Calculated properties

Co2NiSi6 [P-3m1], (11-20) face, d_slab = 5.6 Å
functional: DFT (PBEsol)
surface energy: 1.9 J/m2